DFT results

With r²SCAN+U, we obtain for MgV2O5 (space group Cmcm) (at 300 K) a cubic-to-harmonic force ratio in percent at classical thermal displacements of 15, a 100 × τ_4ph⁻¹/τ_total⁻¹ for heat-carrying modes of 19 and a coherences' conductivity κ_C as a percentage of total lattice thermal conductivity of 7. Calculations on Ba2Sc2O5 (space group Pnma) (at 300 K) with r2SCAN yield a cubic-to-harmonic force ratio in percent at classical thermal displacements of 16, a 100 × τ_4ph⁻¹/τ_total⁻¹ for heat-carrying modes of 9 and a coherences' conductivity κ_C as a percentage of total lattice thermal conductivity of 18.